## Sc2TiSiO7 [Cm], (010) surface, 12.9 Å film
DFT-LDA results
mean distance to the nearest neighbour: 1.761 Å
distance between the film's outermost nuclei: 11.88 Å
shortest distance between two atoms: 1.611 Å

## SnGeSeTe [Pm, #6]
rev-vdW-DF2 results
lattice constant a: 4.600 Å
lattice constant b: 4.171 Å
lattice constant c: 11.61 Å
density: 5.933 g/cm³
mean distance to the nearest neighbour: 2.734 Å
β of the conventional cell: 90.57 °

## InAlN2 [P3m1, #156]
LAK results
theoretical widest gap near the Fermi level: 1.706 eV
theoretical gap between filled and empty levels: 1.706 eV
observed: Al0.5In0.5N (alloy, wurtzite, P63mc): optical gap 2.56 eV (film, sputtered on sapphire, degenerate n-type 10^20-10^21 cm-3, Burstein-Moss shifted)

## MoRu [P-6m2, #187], neutral Ru vacancy defect (Vac_Ru), Mo-rich case, periodic cell with 36 atoms
GGA-PBE results
formation energy: 2.9 eV